DFT results

compound & case & method & remark & ¹¹⁵In nuclear quadrupole coupling constant (C_Q) [MHz] \\
\hline
amorphous InGaZnO4 of low density (4.75 g/cm³) & In atom (bonded to 4 O at 2.05 to 2.07 Å), defect-free, quenched sample 2 & HSE06 on r²SCAN geometries & such values missed their lab check, which had only other elements; a learned potential made the glass & 133 \\